Simulation summary

- zinc-blende AlAs in F-43m, interstitial P: r2SCAN with HSE06 band edges (remark: a lower state may be missing; the guest may have taken a host atom's site; a charge may not be stable; a further charge may be stable) highest stable charge state 3 e
- ordered In0.25Al0.75P in P-43m, #215, C_In defect, ordered alloy: HSE06 hybrid DFT (remark: this method missed its lab check) highest stable charge state 1 e, minimum stable charge state -1 e
- cristobalite-like GeSe2 in I-42d, #122, Pt_Ge defect: r2SCAN+rVV10 with HSE06 band edges (remark: a further charge may be stable; a lower state may be missing) highest stable charge state 1 e
- YAl3N4 in Cm, #8, Au_Al defect, ordered alloy, Wyckoff position 2a, coordinated by 4 N at an average distance of 1.96 Å: DD-RSH-CAM (remark: the carriers may be the host's own; a charge may not be stable; a further charge may be stable) highest stable charge state 4 e
- cubic AlP, vanadium at the Al position: r2SCAN with HSE06 band edges (remark: this method missed its lab check) highest stable charge state 1 e
- rhombohedral Bi2Te3 in R-3m, #166, K_i defect: r2SCAN+rVV10 with HSE06 band edges (remark: a lower state may be missing; this method missed its lab check) highest stable charge state 1 e, minimum stable charge state 0.00 e
- GaAl3P4 in P-43m, F on P's site, an ordered alloy: DD-RSH-CAM (remark: a further charge may be stable) highest stable charge state 2 e
- zinc blende ZnS in F-43m, #216, C_i defect: HSE06 hybrid DFT (remark: a lower state may be missing; this method missed its lab check) highest stable charge state 3 e, minimum stable charge state -2 e
- YAG (Y3Al5O12) in Ia-3d, #230, Nb_Y defect: r2SCAN with HSE06 band edges highest stable charge state 2 e
- zircon (ZrSiO4), F_i defect: HSE06 hybrid DFT (remark: a lower state may be missing; the guest may have taken a host atom's site; a further charge may be stable; this method missed its lab check) highest stable charge state 1 e
- tetragonal BaTiO3 in P4mm, Y on Ti's site: r2SCAN with HSE06 band edges (remark: the perfect host is probably unstable at 0 K; the carriers may be the host's own; a charge may not be stable; this method missed its lab check) highest stable charge state 1 e
- Sn-site Si in free-standing SnO single layer: HSE06 hybrid DFT most positive stable charge state 2 e, lowest stable charge state -1 e
- wurtzite BeO, Pd_i defect: r2SCAN with HSE06 band edges (remark: a further charge may be stable; a lower state may be missing) highest stable charge state 4 e, minimum stable charge state -4 e
- trigonal YOF, Ar_i defect: HSE06 hybrid DFT (remark: a lower state may be missing; the carriers may be the host's own; a charge may not be stable; a further charge may be stable; this method missed its lab check) highest stable charge state 1 e, minimum stable charge state -2 e
- B3 AlSb, Sr_Al defect: r2SCAN+rVV10 with HSE06 band edges (remark: this method missed its lab check) highest stable charge state 1 e, minimum stable charge state -1 e
- 2H-MoTe2 in P63/mmc, Cd on Mo's site: r2SCAN+rVV10 with HSE06 band edges (remark: a charge may not be stable; a further charge may be stable) highest stable charge state 2 e, minimum stable charge state -2 e
- Bi3SbTe6 in R-3m, #166, N_i defect, ordered alloy: DD-RSH-CAM (remark: a lower state may be missing; a further charge may be stable; this method missed its lab check) highest stable charge state 0.00 e, minimum stable charge state -1 e
- orthorhombic Ta3N5, Re_Ta defect, Wyckoff position 8f, coordinated by 6 N at 2.09 Å on average: r2SCAN with HSE06 band edges highest stable charge state 2 e
- Si2CN4 in Aea2, #41, Ar_i defect: DD-RSH-CAM (remark: the carriers may be the host's own; a lower state may be missing; this method missed its lab check) highest stable charge state 0.00 e
- A-La2O3, Co_La defect: r2SCAN with HSE06 band edges (remark: a further charge may be stable; the carriers may be the host's own; a charge may not be stable; this method missed its lab check) highest stable charge state 4 e
- γ-InSe in R3m, #160, Pd_i defect: r2SCAN+rVV10 with HSE06 band edges (remark: a lower state may be missing) highest stable charge state 1 e, minimum stable charge state 0.00 e
- antimonselite (Sb2Se3), Cd_Sb defect, 4c site, 6-fold coordinated by selenium, average site–Se distance 2.95 Å: DD-RSH-CAM (remark: this method missed its lab check) highest stable charge state 1 e, minimum stable charge state -1 e
- zircon-type HfSiO4, Cu_i defect: DD-RSH-CAM (remark: a lower state may be missing; the carriers may be the host's own; a further charge may be stable; a charge may not be stable; this method missed its lab check) highest stable charge state 3 e
- ordered Sc0.125Al0.875N in Cm, #8, Ce_Sc defect, ordered alloy: DD-RSH-CAM (remark: a further charge may be stable; not checked against measurements) highest stable charge state 1 e, minimum stable charge state 0.00 e